Simulation summary

| crystal | symmetry | theory | volume [Å³/atom] |
|---|---|---|---|
| GaFrTe2 | #194 | r2SCAN+SOC | 35.4 |